DFT results

one-shot HSE06 on r2SCAN+rVV10 orbitals and geometries gives a free-standing (10-10) film of 6 cation layers cut from wurtzite (P63mc) ZnO (2×1 cell, bare, doped with 1 Mg for Zn per 34 Å² cell, dopants in the outermost cation layer) (remark: the same calculation in r2SCAN+rVV10 missed its lab check) a magnesium segregation energy relative to the mid-slab position, negative values favorable of 0.023 eV per Mg.

r2SCAN+rVV10 predicts that the band of the antisymmetric C-H stretch of CH3 bonded to C (one mode per cell) at the reacting site after the step Pt(MeCp)Me3 → Pt(MeCp)Me2* + Me* on Ir(111) with no preadsorbed species (lateral cell size 1.0 nm²) (remark: such values missed their lab check in r2SCAN+rVV10; other bonds also changed, which the equation doesn't show; the product may have lower forms) has a harmonic frequency ω of 3106 1/cm, an anharmonic vibrational frequency in the Morse approximation of 2977 1/cm and an ω_harm (D in place of H) of 2304 1/cm.

ωB97X-D3(BJ) gives the protonolysis reaction Co(CH2CHCH2)(CO)3 + (CH3)2NNH2 → Co(CH3N(CH3)NH)(CO)3 + CH3CHCH2 in the gas phase a length of the first reactant's cobalt–carbon bond undergoing reaction of 1.99 angstrom, a Co-C Mayer BO (reacting bond, reactant 1) of 1.93, a Hirshfeld stockholder charge of the first reactant's cobalt atom of -0.02 e, a bond distance d(H–N) (reactant 2, reacting bond) of 1.01 angstrom and a H-N Mayer BO (reacting bond, reactant 2) of 0.99.

HISS gives a non-defective Hf–O bond near the amorphous HfO2/1L-WS2 interface (2.2 Å into the amorphous HfO2 from interface 1, total charge 0, reaction: Hf-O + HF → Hf-F + H-O) (remark: one path at one site in one model; a doubtful saddle; no saddle lies above both ends; not checked against measurements) a relative energy of the transition state (zero: separated neutral site and HF gas molecule) of 0.49 eV.

PBE0-D3(BJ)/SMD//B3LYP-D4 predicts that the aqueous cleavage of the Si-H bond of SiH(NH2)2-H (a cluster model of hydrogen-rich nitride or polysilazane) by HF2⁻ (3 further explicit waters, etchant at 1 mol/L, associative path) (remark: this method missed its lab check; the change with temperature is unreliable; probably overstates the barrier, as another protonated group would leave first) has a common logarithm of the transition-state theory (TST) rate per bond per second in 1 molar etchant at 80 °C of 0.2.

RPBE//r2SCAN+rVV10 gives the reaction SiH3CH3(g) → SiH2CH3* + H* (dissociative adsorption) at the two atoms of one dimer (bare Si and bare Si) on clean Si(001)-2×1, strained by +1.5% in its plane (2.44 nm² cell) (remark: r2SCAN+rVV10 missed its lab check on barriers) an activation energy from the adsorbed state of 0.16 eV and an Ea,overall (largest energy increase from any state to a later one) of 0.20 eV.

DD-PBE0 on HSE06 geometries predicts that the vacancy-sulfur pair (VGa–SN) in gallium nitride (charge 0, spin 1, about C1 symmetry, nucleus: Ga with 4 N at 1.93 to 1.97 Å, 1.93 Å from the atom with the most spin) (remark: the isotropic part lacks core polarization) has an isotropic hf interaction constant a of ⁶⁹Ga of -45.6 MHz and a b(⁶⁹Ga) (axial hf term, A∥ = a + 2b) of 0.39 MHz.

PBEsol on HSE06 geometries gives the yttrium-magnesium pair (YAl–MgAl) in aluminum nitride (charge +1, spin 1, about C1 symmetry, nucleus: Y with 5 N at 2.14 to 2.83 Å, part of the defect, 2.19 Å from the atom with the most spin) (remark: the isotropic part lacks core polarization) an isotropic hyperfine constant a of yttrium-89 of 1.91 MHz and a ⁸⁹Y uniaxial hyperfine constant (A∥ − a_iso)/2 of -6.30 MHz.

r2SCAN-D4/SMD//B3LYP-D4 gives the aqueous oxidation of the Si-Si bond of Si(OH)2-Si on an edge of a ten-atom cage cut from silicon and capped with H, as on a (100) face (a cluster model of silicon) by H2SO5 (3 further explicit waters, etchant at 1 mol/L, its parts already together, multistep oxidation) (remark: this method missed its lab check) a G(reactant complex) − G(separated reactants) at 25 °C of 11.8 kJ/mol, a G(TS1) − G(separated reactants) for Si–O bond formation with H transfer at 25 °C of 62.8 kJ/mol, a ΔG(INT) vs. separated reactants (adduct, 25 °C) of 43.8 kJ/mol, a free energy of the second transition state (formation of the Si-O bond, cleavage of the Si-Si and O-O bonds and 2 hydrogen transfers) with respect to the isolated reactants at 25 °C of 46.4 kJ/mol and a G(product complex) − G(separated reactants) at 25 °C of -494.6 kJ/mol.

ωB97M-V/SMD//B3LYP-D4 gives the aqueous cleavage of the B-O bond of BF2-OSi(OH)3 (a cluster model of borosilicate glass) by two HF (3 further explicit waters, etchant at 1 mol/L, its parts already together, associative path) (remark: this method missed its lab check; in ωB97M-V/SMD it lies below a neighboring minimum, so is no barrier from that side) a ΔG(separated reactants → TS2) at 25 °C with 2 H transfers in TS2 of -27.8 kJ/mol.

r2SCAN on HSE06 geometries gives Mo on Sn's site in rutile SnO2 [P42/mnm] (charge +1, spin 1/2, about D2h symmetry, nucleus: Sn with 6 O at 2.06 to 2.11 Å, 3.73 Å from the atom with the most spin, mean of 4 alike) an atomic spin population (Voronoi partitioning) of 0.004 electrons.

HSE06 + one-dimensional multiphonon theory gives N on C's site next to a vacancy of C in 4H-SiC [P63mc] (on the hexagonal site of C and the quasi-cubic site of C, net spin 1 μB at charge 0 and 0 μB at charge -1) (remark: such values missed their lab check badly, and real capture can be far faster) an electron capture cross section by direct multiphonon emission at 300 K for the defect in charge state 0 of 1.2e-17 cm², an electron capture cross section by direct multiphonon emission at 150 K for the defect in charge state 0 of 1.1e-17 cm², an electron capture cross section by direct multiphonon emission at 450 K for the defect in charge state 0 of 1.5e-17 cm², an electron trapping coefficient at 300 K via direct multiphonon emission, trap charge state 0 prior to capture of 2.3e-10 cm³/s and an Eσ for electron capture near 300 K, initial charge state q = 0 of 0.01 eV.

r2SCAN+rVV10 predicts that the reaction In-O + H2 → In-H + H-O of one molecule with one In-O bond in a-InGaZnO4 (at a representative 2.26 Å In–O bond, with the attacked In coordinated by 6 O, and the leaving O by 2 Zn and 2 In at 90°, 99° and 132° to that bond) (remark: a learned potential made the glass; reducing the cations instead may be far more favourable) has a transition-state ΔZPE with respect to the free molecule and the bare glass of 0.15 eV.

r²SCAN predicts that an O atom (bonded to 4 Zn at 1.94 to 2.06 Å) in amorphous gallium zinc oxide with an atomic Ga:Zn ratio of 1:5 (pristine, quenched model 6) (remark: such values missed their lab check; a learned potential made the glass) has an oxygen-17 quadrupolar coupling C_Q of 2.53 MHz and a ηQ of 0.76.

r2SCAN+rVV10 gives WCl5 adsorbed on the clean InP(110) surface (associative (non-dissociative) adsorption at 0.68 nm⁻²) a surface deformation energy of 1.13 eV, an adsorbate contribution to the deformation energy of 2.03 eV, an E_int between the deformed adsorbate and surface of -5.28 eV, a dispersion component of the adsorption energy from the nonlocal correlation functional of -0.57 eV, a ΔZPVE upon adsorption of 0.01 eV and a highest-frequency harmonic mode of the adsorbate of 393 1/cm.

PBE0-D3(BJ)/SMD//B3LYP-D4 gives aqueous-phase silicon–oxygen bond scission by H2PO4⁻ in silicon oxynitride modeled as the Si(NH2)3-OSiH3 cluster (3 added explicit waters, c(etchant) = 1 mol/L, along the associative path) (remark: this method missed its lab check; in ωB97M-V/SMD it lies below a neighboring minimum, so is no barrier from that side) a Gibbs free energy of TS3 (H transfer) relative to the separated reactants at 25 °C of -12.0 kJ/mol.